Computed values

With MS-PBEl, we obtain for MnCu2TeO6 [R3] (+1.5% biaxial strain in the (0001) plane, other dimensions held) a computed bandgap of 0.00 eV.